DFT results

r²SCAN+rVV10 run on clean Ni(111), surface Ni atom (bonded to 9 Ni, and to Mo of the adsorbate; level with the adsorbate-free surface's top heavy atom) beside the adsorbed product of the step MoO2Cl2 → MoO2Cl* + Cl*, coverage = 1.20/nm2 (remark: the product may have lower forms) finished: length of the shortest nickel–nickel bond = 2.41 Å, d_max(Ni–Ni) = 2.55 Å, distance from surface Ni to the bonded Mo atom of the adsorbate = 2.32 Å